Task: estimate the r2SCAN with semicore states result for an O atom (bonded to 1 Ga and 2 Zn at 1.83 to 2.05 Å) in amorphous InGaZnO<sub>4</sub> (defect-free, quenched sample 6) (remark: such values missed their lab check; a learned potential made the glass).
Answer: quadrupole coupling C_Q of ¹⁷O 3.86 MHz